Computed values

bare Ni(111), ordered monolayer of the phosphonic acid C11H26NO3P (R-PO(OH)2 → RPO3H* + ½ H2, R = 11-aminoundecyl), 3.85 molecules per nm², 1 per cell by optB88-vdW on rev-vdW-DF2 geometries (remark: not checked against measurements; uncertain by about 0.2 μB) -> change in the ferromagnetic slab's spin moment on coating 0.2 μB per molecule